Computed values

| Compound | Symmetry | Method | Result |
|---|---|---|---|
| GeSi2Te5 | P2_1/c, No. 14 | r2SCAN+rVV10 | density ρ 4.97 g cm⁻³; decomposition energy ΔE_d (compound minus competing phases) 30 meV/atom; atomisation energy per atom 3.33 eV per atom |
| Li8Ti9C79 | Cmmm, No. 65 | r²SCAN | formation energy per atom -0.14 eV per atom |